Calculations on Tl2HgSiTe4 (C222) with r2SCAN+rVV10 yield a density of 7.33 g/cc, an energy relative to the most stable decomposition products of 46 meV atom⁻¹ and an E_coh of 2.75 eV per atom. In the lab, Tl2HgSiTe4 (tetragonal, I-42m) shows a density of 7.687 g/cm³ (X-ray density).
Calculations on NiB (P2_13) with PBE yield a density of 7.08 g/cc, an energy relative to the most stable decomposition products of 204 meV atom⁻¹, an E_coh of 5.55 eV per atom and a N(EF) of 0.24 per eV per atom. In experiments on NiB (orthorhombic, Cmcm), the density is 7.17 g/cm³ (theoretical density).
Calculations on MnFeAlO4 (Imma) with r²SCAN yield a density of 4.64 g/cc, an energy relative to the most stable decomposition products of 15 meV atom⁻¹ and an E_coh of 5.61 eV per atom.
Calculations on La2Cd3Pb3 (Pmmm) with PBE yield a density of 8.99 g/cc, an energy relative to the most stable decomposition products of -15 meV atom⁻¹, an E_coh of 2.85 eV per atom and a N(EF) of 0.54 per eV per atom.
Calculations on Sr3MnN3H (P6_3/m) with r²SCAN yield a density of 4.57 g/cc, an energy relative to the most stable decomposition products of -39 meV atom⁻¹, an E_coh of 4.06 eV per atom and a N(EF) of 0.37 per eV per atom.
With r²SCAN, we obtain for KFeO2 (I-42d) a density of 3.38 g/cc and an E_coh of 4.60 eV per atom.
Calculations on Ba2Cr2N5 (C2/c) with r²SCAN yield a density of 5.19 g/cc, an energy relative to the most stable decomposition products of -11 meV atom⁻¹, an E_coh of 4.79 eV per atom and a N(EF) of 0.20 per eV per atom.
Calculations on Rb3NiO2(O2)2 (C2/c) with r2SCAN+U yield a density of 3.40 g/cc and an energy relative to the most stable decomposition products of 33 meV atom⁻¹.
With r²SCAN, we obtain for Be7BAs3 (Amm2) a density of 3.73 g/cc, an E_coh of 3.83 eV per atom and a N(EF) of 0.037 per eV per atom.
With r²SCAN, we obtain for TaW3SiP (C2) a density of 15.10 g/cc, an energy relative to the most stable decomposition products of 187 meV atom⁻¹, an E_coh of 6.89 eV per atom and a N(EF) of 0.54 per eV per atom.
Calculations on A-type Yb2O3 with r2SCAN+D4 yield a density of 10.32 g/cc. As measured, Yb2O3 (Ia-3) has a density of 9170 kg/m³.
Calculations on ordered Sn0.5Si0.5P (I-42d) with HSE06 yield a density of 4.04 g/cc and an energy relative to the most stable decomposition products of 196 meV atom⁻¹.